compound & symmetry & functional & CBM effective mass [m_0] \\
\hline
CsPd(SO4)2 & C2/m & r2SCAN meta-GGA & 2.10 \\
Cd2Nb2O7 & Fd-3m & r2SCAN meta-GGA & 0.38 \\
Ga2SbOCl7 & P21/m & r2SCAN+rVV10 & 4.10 \\
Ag2CO3 & C2/c & r2SCAN+rVV10 & 0.64 \\
Cs2CdBrCl3 & Immm & r2SCAN+rVV10 & 0.51 \\
ordered Hg0.5Zn0.5I & Cmme & r2SCAN+rVV10 & 0.37 \\
Rb3Al2H9 & P63/mmc & r2SCAN meta-GGA & 0.55 \\
monoclinic YO(OH) & - & r2SCAN meta-GGA & 0.52 \\
NH4I3 & Pnma & r2SCAN+rVV10 & 1.70 \\
ZrSnF6 & P2/c & r2SCAN+rVV10 & 1.50 \\
InPSeS3 & P1 & r2SCAN+rVV10 & 1.10 \\
Li2GaAlS4 & I-4 & r2SCAN meta-GGA & 0.50 \\
Lu6SeO12 & R-3 & r2SCAN meta-GGA & 0.92 \\
CaSn2S3 & P-3m1 & r2SCAN meta-GGA & 0.29 \\
BiNi2FeO6 & R3 & r2SCAN+U & 0.38 \\
Sr4ScV3O12 & I4/mmm & r2SCAN+U & 0.77 \\